formula  system  method  energy of formation for net charge +3 with the electron chemical potential at the VBM [eV]  energy of formation for net charge +2 with the electron chemical potential at the VBM [eV]
tellurantimony (Sb2Te3)  tantalum interstitial (Ta_i), at the chemical potential limit most favorable to the defect  r2SCAN+rVV10 with HSE06 band edges  2.04  2.12